Calculations on the reaction P-O + HF → P-F + H-O of one molecule with one P-O bond in phosphosilicate glass with one P to eight Si (modelled as Si32P4O74) (at one 1.56 Å bond picked as typical, with the attacked P bonded to 4 O, and the leaving O to 1 P and 1 Si at an angle of 143° to the bond) with PBE0-D3(BJ) on r2SCAN+rVV10 geometries (remark: barely checked against measurements; the glass is a bond-switching model; other bonds change too; probably about 0.2 eV too low, to judge by coupled cluster on molecules; the highest of 3 saddles; the H passes by way of another atom; a higher saddle may lie on the way) yield a transition-state energy (relative to the free gas and the empty glass) of 1.05 eV and an activation barrier (from the molecule's lowest state beside the bond) of 1.58 eV.

With r2SCAN+rVV10, we obtain for the reaction Mo(CO)6 → Mo(CO)5* + CO at a full inhibitor layer of butylamine (bound by BuNH2 + OH* → C4H10N* + H2O; 3.6 per nm²), less one molecule per cell, on a-Al<sub>2</sub>O<sub>3</sub> with a surface OH coverage of 7.2 per nm² (1.11 nm² cell) (remark: not checked against measurements; an unconfirmed saddle; one patch of a glass that a learned potential made; the slab has a lower form) a transition-state energy (relative to the separated reactants) of 0.43 eV and an activation barrier (from the adsorbed state) of 1.10 eV.

Calculations on the reaction O-H* + MoO2Cl2 → O-MoO2Cl* + HCl at a full inhibitor layer of acetic acid (bound by AcOH + OH* → C2H3O2* + H2O; 0.7 per nm²) on methyl-functionalized amorphous SiO<sub>2</sub> (model of SiOCH) with 2.8 Si-CH<sub>3</sub>/nm² and 1.4 OH/nm² (1.45 nm² cell) with HSE06-D3(BJ)//r2SCAN+rVV10 (remark: not checked against measurements; one patch of a glass that a learned potential made; the slab may have a lower form) yield a transition-state energy (relative to the separated reactants) of 0.54 eV, an activation barrier (from the adsorbed state) of 1.19 eV, a reaction energy (from the separated reactants to the adsorbed products) of -0.10 eV and a reaction energy (from the separated reactants to the separated products) of 0.20 eV.

With rev-vdW-DF2//r2SCAN+rVV10, we obtain for the reaction Mo(MeCp)(CO)2(NO) → Mo(MeCp)(CO)2(NO)* (between the inhibitors; Mo(MeCp)(CO)2(NO) = dicarbonyl(methylcyclopentadienyl)(nitrosyl)molybdenum) at a full inhibitor layer of bis(dimethylamino)dimethylsilane (bound by SiMe2(NMe2)2 → SiC4H12N* + C2H6N*; 1.1 per nm²) on TiN(100) (clean surface) (1.78 nm² cell) (remark: not checked against measurements; its electronic state is in doubt; the top may be a constrained point on the way into the layer) a transition-state energy (relative to the separated reactants) of -0.02 eV and an activation barrier (from the adsorbed state) of 0.95 eV.